First-principles data

LaIrH6 [R-3m, No. 166], on the lattice of LaCrH6
functional: r²SCAN
elastic tensor component C44: 33.04 GPa
Poisson's ratio from the Hill-averaged bulk and shear moduli: 0.247
polycrystalline longitudinal elastic wave velocity vl: 4.149 km/s
speed of sound (shear waves, polycrystal): 2.405 km/s
Debye temperature derived from elastic moduli: 373.9 K

Ti2TaC [P63/mmc]
functional: PET-OMat-S (machine-learned potential)
remark: doubtful: the cell is unstable against strain in DFT
elastic tensor component C44: 21.82 GPa
Poisson's ratio from the Hill-averaged bulk and shear moduli: 0.411
polycrystalline longitudinal elastic wave velocity vl: 4.862 km/s
speed of sound (shear waves, polycrystal): 1.888 km/s
Debye temperature derived from elastic moduli: 261.7 K

CdTa2O6 [P42/mnm]
functional: MACE-MPA-0 (machine-learned potential)
elastic tensor component C44: 51.88 GPa
Poisson's ratio from the Hill-averaged bulk and shear moduli: 0.324
polycrystalline longitudinal elastic wave velocity vl: 5.804 km/s
speed of sound (shear waves, polycrystal): 2.962 km/s
Debye temperature derived from elastic moduli: 421.9 K

InGa3P3Sb [P3m1, No. 156], on the lattice of InGa3As3Sb
functional: PBEsol
elastic tensor component C44: 29.80 GPa
Poisson's ratio from the Hill-averaged bulk and shear moduli: 0.197
polycrystalline longitudinal elastic wave velocity vl: 4.516 km/s
speed of sound (shear waves, polycrystal): 2.774 km/s
Debye temperature derived from elastic moduli: 309.4 K

V4Re3 [R-3m]
functional: MACE-MPA-0 (machine-learned potential)
elastic tensor component C44: 147.2 GPa
Poisson's ratio from the Hill-averaged bulk and shear moduli: 0.326
polycrystalline longitudinal elastic wave velocity vl: 6.304 km/s
speed of sound (shear waves, polycrystal): 3.200 km/s
Debye temperature derived from elastic moduli: 441.6 K

CoCu3Sn4 [P-3m1, No. 164]
functional: MACE-MPA-0 (machine-learned potential)
elastic tensor component C44: 39.64 GPa
Poisson's ratio from the Hill-averaged bulk and shear moduli: 0.332
polycrystalline longitudinal elastic wave velocity vl: 3.890 km/s
speed of sound (shear waves, polycrystal): 1.949 km/s
Debye temperature derived from elastic moduli: 245.2 K

CaMg [Pm-3m, No. 221]
functional: r²SCAN
elastic tensor component C44: 28.18 GPa
Poisson's ratio from the Hill-averaged bulk and shear moduli: 0.257
polycrystalline longitudinal elastic wave velocity vl: 5.250 km/s
speed of sound (shear waves, polycrystal): 3.004 km/s
Debye temperature derived from elastic moduli: 315.2 K

Mn3STe2 [P3m1]
functional: MACE-MPA-0 (machine-learned potential)
elastic tensor component C44: 11.22 GPa
Poisson's ratio from the Hill-averaged bulk and shear moduli: 0.329
polycrystalline longitudinal elastic wave velocity vl: 3.589 km/s
speed of sound (shear waves, polycrystal): 1.813 km/s
Debye temperature derived from elastic moduli: 195.7 K

HgMg4Se2Te3 [R3m, No. 160]
functional: MACE-MPA-0+D3(BJ) (machine-learned potential)
elastic tensor component C44: 10.33 GPa
Poisson's ratio from the Hill-averaged bulk and shear moduli: 0.368
polycrystalline longitudinal elastic wave velocity vl: 3.696 km/s
speed of sound (shear waves, polycrystal): 1.686 km/s
Debye temperature derived from elastic moduli: 180.7 K

Ge2SSe [P4/mmm, No. 123]
functional: PET-OMAD-S (machine-learned potential)
elastic tensor component C44: 18.53 GPa
Poisson's ratio from the Hill-averaged bulk and shear moduli: 0.273
polycrystalline longitudinal elastic wave velocity vl: 4.608 km/s
speed of sound (shear waves, polycrystal): 2.574 km/s
Debye temperature derived from elastic moduli: 312.8 K

USi3 [Pm-3m, No. 221]
functional: HSE06
elastic tensor component C44: 80.80 GPa
Poisson's ratio from the Hill-averaged bulk and shear moduli: 0.306
polycrystalline longitudinal elastic wave velocity vl: 5.232 km/s
speed of sound (shear waves, polycrystal): 2.764 km/s
Debye temperature derived from elastic moduli: 366.1 K

MgMn3SSe3 [P3m1, No. 156]
functional: PBEsol
elastic tensor component C44: 11.28 GPa
maximum local spin moment: 4.360 μ_B
Poisson's ratio from the Hill-averaged bulk and shear moduli: 0.391
polycrystalline longitudinal elastic wave velocity vl: 4.218 km/s
speed of sound (shear waves, polycrystal): 1.788 km/s
Debye temperature derived from elastic moduli: 208.0 K